Calculated properties

Calculations on the (0001) surface of rhombohedral Sb (R-3m) (7.4 Å film) with r²SCAN yield a γ$_{surf}$ of 0.16 J m-2. Calculations on the (110) surface of MoNiSi (F-43m) (9.9 Å film) with PBE+rVV10L (remark: doubtful: it includes the strain energy of another functional's geometry) yield a γ$_{surf}$ of 2.04 J m-2.